* Zn5HgSTe5 (space group Cm): PBE conduction-band effective mass 0.07 m_e
* ordered In$_{0.75}$Ga$_{0.25}$As (space group R3m), +3.6% strain along [0001], no Poisson relaxation: PBE strain energy 10.70 meV atom⁻¹, uniaxial stress (+ tensile, − compressive) 3.305 GPa
* Heusler NiCo$_{2}$Ge (space group Fm$\bar{3}$m): PBE density of states within about 0.2 eV of the Fermi energy 1.200 states/eV per atom, average v$_{F}$ 2.394 10⁵ m/s, spin polarization near the Fermi level -57.32 %, largest single-site spin moment (m$_{max}$) 0.998 Bohr magnetons
* HgSiBi$_{2}$ (space group P3m1), P = 6 GPa: PBEsol (remark: doubtful) cell length c 7.560 angstrom
* EuFe2Co2Ge2 (space group Pnnm): PBE+U magnetization M 0.10 μB/atom
* ordered Sc$_{0.6}$Ga$_{0.4}$N (space group C2/m), in the Sc$_{3}$Al$_{2}$N$_{5}$ lattice: PBE average nearest-neighbour interatomic distance 2.113 angstrom, ⟨d$_{NN}$⟩ (Ga site, 6-fold coordination) 2.163 angstrom
* K1 Na1 Pt4 S3 Se3 (space group Cm), -1.6% isotropic strain within the (001) plane: PBE (remark: doubtful) conduction-band effective mass 0.40 m_e
* Pt$_{3}$SSe$_{5}$ (space group P3m1), -1.5% [11$\bar{2}$0] uniaxial strain: rev-vdW-DF2 density of states within about 0.2 eV of the Fermi energy 0.155 states/eV per atom, strain energy 1.670 meV atom⁻¹, uniaxial stress (+ tensile, − compressive) -1.786 GPa